Simulation summary

harmonic transition-state theory on optB88-vdW//rev-vdW-DF2 gives the surface reaction CH2CCCHCHCHCO_ads → CH2CCCHCHCHC_ads + O_ads on single-crystal Rh(211) (remark: the same calculation in rev-vdW-DF2 missed its lab check on barriers) a log10 of the forward rate constant in s⁻¹ (200 °C) of 2.8, a log10 of the forward rate constant in s⁻¹ (300 °C) of 4.5, a log10 of the forward rate constant in s⁻¹ (400 °C) of 5.7 and a log10 of the backward rate constant in s⁻¹ (300 °C, per site at unit coverages) of 0.8. r2SCAN+rVV10 gives the reaction O-H* + InCl3 → O-InCl2* + HCl (first ligand exchange) on hydroxylated rutile SnO2 (110) surface with terminal and bridging OH densities of 4.7 and 4.7 nm⁻² respectively (1.29 nm² surface cell) (remark: sensitive to the slab's thickness) a zero-point correction to the adsorption energy before reaction of 0.01 eV.